tetragonal zirconium(IV) oxide, Rh substitutional on Zr, in the growth that favours it most, with chemical potentials relative to the elements of -0.32 eV for Rh and -8.6 eV for Zr by r²SCAN with HSE06 band edges (remark: not checked against measurements) => formation energy with Fermi level at valence band top (charge 0) 1.84 eV, formation energy with Fermi level at valence band top (charge -1) 4.59 eV, formation energy with Fermi level at valence band top (charge -2) 8.67 eV, formation energy with Fermi level at valence band top (charge -3) 12.02 eV, formation energy with Fermi level at valence band top (charge -4) 16.91 eV, formation energy with Fermi level at valence band top (charge -5) 21.65 eV
AlH(CH3) adsorbed on Al/Sc-terminated Al3Sc(111) by r²SCAN+rVV10//rev-vdW-DF2 (remark: the same calculation in rev-vdW-DF2 missed its lab check; some starts fell apart, so it may be short-lived) => formation energy (against Al(s) and CH4(g)) -0.30 eV
amorphous indium gallium zinc oxide with an atomic ratio of In:Ga:Zn = 2:1:3, O atom (bonded to 1 In and 3 Zn; 3.01 Å from the defect) at interstitial H (charge -1; as a hydroxyl; nearest metals Zn at 2.5 Å, Zn at 2.6 Å, In at 2.7 Å, In at 2.9 Å and Zn at 2.9 Å) by r²SCAN (remark: not checked against measurements; a learned potential made the glass; it may ionize in a larger cell; metals trap two of the electrons, and in HSE06 such forms are almost never as stable as charge +1; without the cell's charged background, about 0.2 eV higher per unit of positive charge; with the core hole its sign may differ) => initial-state O 1s binding-energy shift (relative to its element's mean in the defect-free film) 0.31 eV, initial-state O 1s binding-energy shift (relative to the same atom without the defect) 0.13 eV
bare molybdenum(110), reaction Ru(tmm)(CO)3 → C7H5O3Ru* + H* (by C-H scission; Ru(tmm)(CO)3 = tricarbonyl(trimethylenemethane)ruthenium) at a full inhibitor layer of butanethiol (bound by BuSH → C4H9S* + ½ H2; 5.9 per nm²), less one molecule per cell,, 1.54 nm² cell by r²SCAN+rVV10 (remark: an unconfirmed saddle) => Bader charge of the reacting Mo atom at the transition state 0.38 e, Bader charge of the reacting C atom at the transition state -0.49 e, Bader charge of the reacting H atom at the transition state -0.14 e
gas-phase reaction [ZnH(OtBu)]2 → 2 ZnH(OtBu) by PBE0-D3(BJ) (remark: not checked against measurements) => dissociation enthalpy at 298 K 164.2 kJ/mol, reaction entropy at 298 K and 1 bar 185 J/(mol K)
C dangling bond with three Si neighbors and an added H atom near the polar 4H-SiC/SiO2 interface in model 3, 0.9 Å into the 4H-SiC from interface 2, the C face, (000-1), of 4H-SiC against SiO2 by r²SCAN (remark: one site in one model; this method missed its lab check) => C-H bond length (charge state 0) 1.089 Å, harmonic C-H stretch wavenumber (charge state 0) 3123 cm-1, anharmonic C-H stretch wavenumber (charge state 0) 3013 cm-1, harmonic C-D stretch wavenumber (charge state 0) 2293 cm-1, anharmonic C-D stretch wavenumber (charge state 0) 2233 cm-1
aqueous-phase complex formation equilibrium [Cr(H2O)6]³⁺ + C2H3O2⁻ ⇄ [Cr(C2H3O2)(H2O)5]²⁺ + H2O, ligand, in any protonation state: acetate by ωB97M-V/SMD//B3LYP-D4 with 12 explicit outer waters (remark: this method missed its lab check; the method's mean absolute error on like measurements is 1.8 log units) => log10 of the binding constant at 25 °C 5.5, standard Gibbs energy of reaction at 25 °C -31.2 kJ/mol
fcc Rh(111) / D022 Al3Ti(112) junction, listed from the bottom up, matched at 13:3 surface cells, strained by up to 2.2%, each crystal's close-packed rows turned from the last one's by 21° by LAK + Landauer transport (remark: the same calculation in r2SCAN missed its lab check on sharp joins of pure metals; an idealized interface) => specific resistance 1.46 fΩ m², mean electron reflection probability (incident from the lower Rh) 83.0 %, mean electron reflection probability (incident from the upper Al3Ti) 27.1 %, Landauer conductance per area 0.3774 ×10¹⁵ S/m²
(CH3)3CNH2 adsorbed on Si-terminated tetragonal MoSi2(112) by r²SCAN+rVV10//rev-vdW-DF2 (remark: the same calculation in rev-vdW-DF2 missed its lab check on binding energies) => harmonic free energy of adsorption at 10 Pa (200 °C) -0.17 eV, harmonic free energy of adsorption at 10 Pa (300 °C) 0.09 eV, harmonic free energy of adsorption at 10 Pa (400 °C) 0.35 eV
Cu (space group Fm-3m), In on Cu's site by GGA-PBEsol (remark: this method missed its lab check) => isotropic principal value of the elastic dipole (positive if it expands the crystal) 9.9 eV
Si(100)(2×1) with two F atoms per dimer (one on each Si), etch step (*Si)2(*SiF)Si• + HCl(g) → (*Si)2(*SiF)SiCl + H(g) (the dangling bond taking Cl from HCl), 1.18 nm² cell by r²SCAN+rVV10 (remark: not checked against measurements) => adsorption energy before reaction (negative if bound) -0.30 eV, reaction energy (from the separated reactants to the separated products) 0.40 eV, reaction energy (from the separated reactants to the adsorbed products, before desorption) 0.37 eV, desorption energy of the gaseous product 0.03 eV
gaseous Zn(NHtBu), name: (tert-butylamido)zinc by r²SCAN-D4//ωB97X-D3(BJ) (remark: not checked against measurements) => vertical ionization energy 7.47 eV, vertical electron affinity 1.05 eV, adiabatic electron affinity 1.21 eV, anion vertical detachment energy 1.50 eV
anatase TiO2 supercell of 8 formula units with 1 Y and 1 Sb substituting for Ti, lowest arrangement found, stress-free, space group P1, the ideal anatase cell's axes a ≤ b by PBEsol on r²SCAN+rVV10 geometries (remark: this method missed its lab check) => optical permittivity along a 5.71, optical permittivity along b 5.80, optical permittivity along c 5.29
bare, unpassivated (001) surface of the C54 polymorph of TiSi2, C atom (bonded to H, 2 C and Pt, and to Ti of the surface) of intact adsorbed Pt(MeCp)Me3, coverage 0.64 per nm² by RPBE ΔSCF on r²SCAN+rVV10 geometries (remark: not checked against measurements; the thin slab distorts; the surface is metastable, as it has a lower form; partly dissociated, with a bond stretched by over 18%; at best metastable, as a reacted form is lower) => core-level C 1s binding-energy shift (relative to C bonded to H, 2 C and Pt in gaseous Pt(MeCp)Me3, 1.43, 1.43 and 2.33 Å from its heavy neighbours, after adding the adsorbate-free surface's work function) -1.81 eV
the aqueous reaction HF + SiF2(NH2)(NHSiH3) → SiH3(NH2) + SiF3(NH2), undissociated molecules at 1 mol/L in pure water, no explicit solvent by r²SCAN-D4/SMD//B3LYP-D4 (remark: checked against only a few measurements; the continuum hydrates HF too weakly) => Gibbs energy of reaction at 25 °C -63.6 kJ/mol
wz-AlN with a cation-site Sc concentration of 50%, (0001) film at +2% biaxial strain, one quasi-random Al24Sc24N48 cell by r²SCAN+rVV10 => mean Bader charge of Al 2.50 e, mean Bader charge of Sc 1.89 e, mean Bader charge of N -2.19 e